DFT-HSE06 gives orthorhombic Sc₂Cu₂Hf₂AsS₇ (space group Pmc2₁) (dopants far apart) a theoretical largest energy gap near the Fermi level of 0.336 eV and a theoretical energy gap between occupied and unoccupied states of 0.000 eV.

vdW-DF3-opt1 gives tetragonal YZrGe (space group I4/mmm) (remark: doubtful: it includes the strain energy of another functional's geometry) a formation energy per atom of -0.77 eV atom⁻¹.

r²SCAN+SOC predicts that a Pt_Cu (q = 0) center (next to 3 Au, 3 Cu and 6 Pt) in monoclinic Pt₃Au₂Cu₄ (space group C2/m) (36-atom simulation cell, with respect to the elemental phases) (remark: doubtful: it includes the strain energy of another functional's geometry) has a formation energy E_f of 0.14 eV.

r²SCAN+D3(BJ)-ATM predicts that the (010) surface of AgInTiS3 (space group Cmcm) (22.7 Å film) (remark: doubtful: the k-mesh, or the interpolation on it, may be too coarse) has a surface energy per unit area of 0.59 J m⁻².

PBEsol+DMFT predicts that trigonal Nb₂SiSTe (space group P3m1) has a theoretical energy gap of 0.00 eV.

r²SCAN+D3(BJ)-ATM predicts that GaAl2As2Sb (space group Imm2) has a theoretical largest energy gap near the Fermi level of 1.346 eV and a theoretical energy gap between occupied and unoccupied states of 1.346 eV.

HSE06+D3 predicts that monoclinic Zr₂TiSn₂Se₁₀ (space group C2/m) has a unit-cell edge length a of 23.47 angstrom, a length of lattice vector b of 3.746 angstrom, a lattice constant c of 8.976 angstrom, a density ρ of 5.425 g cm⁻³, an average distance from each atom to its closest neighbor of 2.630 angstrom and a lattice parameter β (conventional cell) of 102.7 degrees.

DFT-HSE06 gives a V_Ag (q = 0) center (site 3 of 4) in triclinic Ag₄Al₃ (space group P1) (28-atom simulation cell) a density of states N(E) averaged over approximately EF ± 0.4 eV of 0.259 states/eV per atom.

r²SCAN+D3(BJ) gives Sn substituting for Zr in reidite (ZrSiO4) (space group I41/a) (1 in 8) a substitution energy of 6.54 eV.

r²SCAN-L gives a K_Ca center in monoclinic Ba₂CaTaO₆ (space group C2/m) (on 1 of 4 sublattice sites) (remark: doubtful: it includes the strain energy of another functional's geometry) a substitution energy of 6.07 eV.

TASK gives trigonal SrRuNiO₆(112̄0) (space group P312) (10.0-Å-thick slab) a magnetic moment per atom of 0.22 μB per atom.

DFT-HSE06 gives monoclinic Au₉Sn(100) (space group C2/m) (14.0-Å-thick slab) a theoretical energy gap of 0.00 eV.

SevenNet-0 (machine-learned potential) predicts that rhombohedral ScAsO₃ (space group R3m) has a V/N of 14.9 Å³/atom.

DFT-PBEsol gives a V_S (q = 0) center (site 1 of 3) in monoclinic Zn₂STe (space group Cm) (36-atom simulation cell) (remark: doubtful: it relaxed to a cell whose proportions differ from the given one's by over 8%) a theoretical energy gap between occupied and unoccupied states of 0.186 eV.

DFT-r2SCAN gives Sc2AlP3 (space group C222) a harmonic mean of the directional hole effective masses of 1.786 m_0.

HSE12s predicts that trigonal NiRhF₆ (space group P312) has a theoretical energy gap between occupied and unoccupied states of 2.659 eV and a largest single-site spin moment (m_max) of 1.829 Bohr magnetons.